Calculated properties

According to DFT-PBEsol, InAlAsBi (space group P-4m2) has a calculated band gap of 0.0 eV.

At the DFT-HSE06 level, Cs3SO4Cl (space group P-43m) shows a calculated band gap of 5.3 eV.

At the DFT-PBEsol level, Hf<sub>2</sub>TiTe<sub>3</sub>H<sub>6</sub> (space group Cm) shows a lowest optical phonon at the zone centre (negative if imaginary) of 106.0 cm⁻¹.

At the BLYP level, Sc<sub>3</sub>Ni<sub>2</sub>Zn (space group P4/mmm) ((100)-plane biaxial strain: -2.4%) shows a density of states within about 0.2 eV of the Fermi level of 0.683 states/eV per atom, an energy relative to the unstrained cell of 8.758 meV/atom and a mean in-plane stress, positive in tension of -3.190 GPa.